Calculated properties

Compound & Case & Theory & Atomic-sphere magnetic moment of the SiH$_2$ group at t = 145.3 fs [Bohr magnetons] & Atomic-sphere magnetic moment of the SiH$_2$ group at t = 178.3 fs [Bohr magnetons] & Atomic-sphere magnetic moment of the SiH$_2$ group at t = 214.3 fs [Bohr magnetons] & Atomic-sphere magnetic moment of the SiH$_2$ group at t = 253.3 fs [Bohr magnetons] & Atomic-sphere magnetic moment of the SiH$_2$ group at t = 296.8 fs [Bohr magnetons] \\
\hline
H-passivated Si$_{0.5}$Ge$_{0.5}$(100)-2×1 (one H on every dimer atom) after an uptake of 2.4 HF/nm² & recoil ejection of SiH2 from the surface, COM kick to SiH$_2$ along the outward normal, E$_{recoil}$ = 5.216 eV, 2 Si-Ge bonds to slab, group's Si at depth 2.95 Å from topmost atom, A$_{cell}$ = 1.22 nm², T = 0 K, one run & r²SCAN molecular dynamics & 0.00 & 0.00 & 0.00 & 0.00 & 0.00 \\